Simulation summary

[PBEsol] SnU (R-3m) (remark: without LO-TO splitting): highest Γ-point phonon frequency = 151 cm-1
[PET-OMAD-S (machine-learned potential)] ordered Ba0.5Sr0.5PtSi (P-6m2): B_0 = 77 GPa
[r2SCAN+rVV10] ZrHf2S5Se (P3m1): average volume per atom = 23 A^3/atom
[PBEsol] Ag3Re5 (Cmm2): formation enthalpy = 0.5 eV/atom
[r2SCAN+rVV10] Hf3SSe3Te2 (Cm), uniaxially strained by -0.75% along [010]: d_max from S to its first coordination shell = 2.547 Å, average strain perpendicular to the loading direction = 0.144 %
[LDA] HgPt6Fe (P4/mmm): magnetization M = 0.5 μB/atom
[r2SCAN+D3(BJ)] C2Cl2FNS (P212121): electron effective mass m* = 2.59 m₀
[HSE06] TaCo (R-3m): magnetization M = 1.2 μB/atom
[HSE06] BaAgNaSe2 (Cmme): calculated direct band gap = 2.024 eV, G_VRH = 14.25 GPa, Hill-averaged Young's modulus = 37.58 GPa, Voigt-Reuss-Hill Poisson ratio ν_VRH = 0.318, longitudinal sound speed in the polycrystalline material = 3.203 km s⁻¹, S-wave velocity of the polycrystalline material = 1.654 km s⁻¹
[PBEsol] Cd2Cu4MnMg (P4/mmm): density of states within about 0.4 eV of the Fermi energy = 0.376 states/eV per atom, largest local magnetic moment (spin contribution) = 3.627 μ_B
[PBEsol] Rb2BaCd2S4 (C2/m): average volume per atom = 30 A^3/atom
[PBEsol] Ni6PdIr2Fe3 (Pmm2), fixed Fe3Co2PdNi6 cell: density of states within about 0.4 eV of the Fermi energy = 1.042 states/eV per atom, DOS spin polarization near E_F = -27.42 %, largest local magnetic moment (spin contribution) = 2.874 μ_B
[HSE06] ZnCu2Ca2 (Immm): calculated band gap E_g = 0.0 eV
[LDA] ScSbSe3, nanosheet: hole effective mass (harmonic mean over directions) = 0.385 m₀
[vdW-DF2] Al2GaNi4Y (R-3m): density of states within about 0.2 eV of the Fermi energy = 0.486 states/eV per atom
[LDA] Sc2MnCdC (P4/mmm), on the lattice of Sc2MnAuC: largest local magnetic moment (spin contribution) = 0.000 μ_B
[r2SCAN] RbIrF6 (R-3m), on the lattice of KIrF6: largest local magnetic moment (spin contribution) = 1.319 μ_B
[SevenNet-l3i5 (machine-learned potential)] Y2Ba2O5 (P2_1/c): G_VRH = 8.71 GPa, Hill-averaged Young's modulus = 24.48 GPa, Voigt-Reuss-Hill Poisson ratio ν_VRH = 0.406, longitudinal sound speed in the polycrystalline material = 3.788 km s⁻¹, S-wave velocity of the polycrystalline material = 1.511 km s⁻¹, elastic Debye temperature θ_D = 172.6 K
[PET-OMat-S (machine-learned potential)] PtNi3Pd8 (P1), uniaxially strained by +1.6% along [100]: E_strained − E_unstrained = 0.583 meV/atom, uniaxial stress (tension positive) = 0.622 GPa
[vdW-DF-cx] RhSrBaH5 (Imm2), uniaxially strained by +1.2% along [100] (remark: doubtful): hole effective mass (harmonic mean over directions) = 1.797 m₀
[r2SCAN] InY3N2 (P6_3/mmc), at a pressure of 4 GPa: cell parameter a = 3.465 Å, c lattice constant = 21.12 Å, ρ = 6.192 g/cm³, average nearest-neighbor distance = 2.533 Å, minimum first-shell distance around N = 2.368 Å, d_max from N to its first coordination shell = 2.466 Å
[PBEsol] GaCo2Sc3 (P4/mmm), (100)-layered antiferromagnetic order: average volume per atom = 16 A^3/atom
[r2SCAN] BaRhO6Br (P312): B_0 = 102 GPa
[DD-RSH-CAM] rubidium lead trichloride (R-3c): calculated direct band gap = 4.420 eV
[r2SCAN] Sc3Zr2Co2 (C2/m), at 4 GPa: average volume per atom = 19 A^3/atom
[GAM] InBiSb2O8 (I-4): average volume per atom = 13 A^3/atom
[PBEsol] ordered Cd0.25Hg0.75Te (I-42m), ε_biax = -1% in the (100) plane: average volume per atom = 34 A^3/atom
[PET-OMat-S (machine-learned potential)] PbGe3C2 (P3m1): lowest optical-branch frequency at the BZ center (negative for an imaginary mode) = 60.01 cm-1
[HSE06] Al2AgCuTe4 (P1), ε_biax = +3% in the (001) plane: d_max from Al to its first coordination shell = 2.879 Å, (001) out-of-plane strain = -2.135 %
[Hartree-Fock] As2SnTeSe4 (P1): calculated direct band gap = 7.305 eV
[PBEsol] Ga2In2Au7 (C2/m) (remark: without LO-TO splitting): highest Γ-point phonon frequency = 195 cm-1
[SevenNet-0 (machine-learned potential)] PdCuPSeS (Cmc21) (remark: doubtful: it relaxed to a cell whose proportions differ from the given one's by over 8%): G_VRH = 14.95 GPa, Hill-averaged Young's modulus = 41.55 GPa, Voigt-Reuss-Hill Poisson ratio ν_VRH = 0.390, longitudinal sound speed in the polycrystalline material = 3.857 km s⁻¹, S-wave velocity of the polycrystalline material = 1.639 km s⁻¹, elastic Debye temperature θ_D = 208.1 K